Computed values

Compound & System & Method & Remark & Leading-edge position of the O K-edge XAS at σ_abs = 0.25 Mb [eV] & Absorption-weighted mean photon energy ⟨E⟩ at the O K edge from 528 to 548 eV [eV] & X-ray absorption peak energy E_p (O K edge, 1st of 2 peaks) [eV] & Absorption peak position E_peak at the O K edge (peak 2 of 2) [eV] \\
\hline
glassy InGaZnO₄ & O atom (of a hydroxyl; neighbours Ga at 1.89 Å (which has 4 O), Ga at 1.89 Å (4 O); H at 1.005 Å; 1.0 Å from the defect) at interstitial H (charge +1; as a hydroxyl; nearest metals Ga at 2.4 Å, Zn at 2.6 Å, Ga at 2.6 Å, Ga at 3.1 Å and Zn at 3.1 Å), broadened by 1 eV, energy scale aligned to the experimental peak of ZnO & r2SCAN with half a core hole & such values missed their lab check; a learned potential made the glass & 534.58 & 540.55 & 536.8 & 541.5 \\